r2SCAN+rVV10 run on Cu2BrCl3 (space group C2/m) finished: first-neighbor distance r(Cu–Cl) = 2.27 angstrom, first-neighbor distance r(Cu–Br) = 2.40 angstrom